Simulation summary

compound; symmetry; system; experimental value; method; remark; result
TiSnS2Se2; P3m1; -; -; PBE+D3(BJ); -; "lattice constant a 3.588 Å; lattice constant c 11.84 Å"
β-GaAlO3; -; (001) face, 5.6 Å film; -; PBE; -; "mean distance to the nearest neighbour 1.888 Å; distance between the film's outermost nuclei 4.140 Å; shortest distance between two atoms 1.872 Å"
InGaN2; -; (11-20) thin film, about 8 Å thick (on the ordered crystal's own axes), with Sc for the outermost In; -; PBEsol; -; electron affinity 2.54 eV
β-Sn3N4; P63/m; -; Sn3N4 (γ, spinel, Fd-3m): band gap = 1.6 eV (direct, approximate); PBE0@PBE; -; "calculated widest gap near the Fermi level 1.956 eV; calculated gap between filled and empty levels 1.956 eV"
MgNiO2; R-3m; (10-10) face, 5.2 Å film; -; PBE; -; largest spin moment on one atom 1.299 μB
Pt4Se3S3Te2; -; 2D form; -; PBE+D3(BJ); doubtful; electron affinity 4.68 eV
Ge2Sb2Te5; Cm; substitutional In impurity at the Ge site (site 2 of 2), 1 in 8; -; PBEsol; -; substitution energy -0.34 eV
MgCuAs; P4/nmm; (001) face, 6.2 Å film; -; rev-vdW-DF2; doubtful; density of states within about 0.2 eV of the Fermi level 0.065 states/eV per atom
CoCu; P2/m; (001) face, 14.2 Å film; -; SevenNet-0 (machine-learned potential); -; surface energy 1.53 J/m2
AgCuAl2; P4mm; (110) face, 8.0 Å film; -; EAM (force field); -; surface energy 1.13 J/m2
Ge2Si3; Cm; -; -; rSCAN; doubtful: the k-points may have missed a band edge, or a crossing of bands; "calculated widest gap near the Fermi level 0.803 eV; calculated gap between filled and empty levels 0.803 eV"
HfTiSe4; P-3m1; neutral Hf monovacancy, 24-atom cell; -; r2SCAN+D3(BJ); -; "mean outward shift of the defect site's first shell of neighbours 0.005 Å; largest shift of a host atom 0.034 Å"
SiGe; I212121; Bi substituting for Si (site 2 of 2), 1 in 16; -; PBEsol; -; calculated gap between filled and empty levels 0.000 eV
LiYNCl; R3m; (11-20) surface, 3.5 Å film; -; HSE06@PBE; -; calculated smallest direct gap 2.855 eV
TaMoS2Se2; P-6m2; substitutional Cl impurity at the S site, 1 in 8; -; r2SCAN+D3(BJ); -; density of states within about 0.4 eV of the Fermi level 0.264 states/eV per atom
GeBiSbSe4; -; substitutional P impurity at the Se site (next to 3 Bi and 3 Sb) in a sheet, 1 in 16; -; PBEsol; doubtful; work function 5.47 eV
baddeleyite-type TiO2; P21/c; (001) surface, 10.0 Å film; TiO2 (rutile, P42/mnm): mean surface energy = 2.2 J/m² (calorimetry); LDA; doubtful: it includes the strain energy of another functional's geometry; surface energy 1.50 J/m2
CuGaI4; C2/m; 2D form, 3 layers; -; PET-OMat-S+D3(BJ) (machine-learned potential); -; cleavage energy 0.31 J/m2
ZrWC; P3m1; (11-20) face, 6.2 Å film; -; PBE; -; density of states within about 0.2 eV of the Fermi level 0.613 states/eV per atom
FeB-type HfSi; Pnma; (100) surface, 3.4 Å film; -; PBEsol; -; work function 3.26 eV
ZrCuSiAs; P4/nmm; substitutional Ge impurity at the As site, 1 in 8; -; PBEsol; -; density of states within about 0.4 eV of the Fermi level 0.200 states/eV per atom
Cd2As2O7; -; (110) thin film, about 11 Å thick; -; rev-vdW-DF2; -; electron affinity 5.52 eV
Ge3Si3N8; P-6; neutral Ge interstitial, 28-atom cell, from the pure elements; -; PBEsol; -; formation energy 4.85 eV
PtNiSi2; Pmn21; -; -; LDA; -; "lattice constant a 3.477 Å; lattice constant b 5.300 Å; lattice constant c 5.717 Å"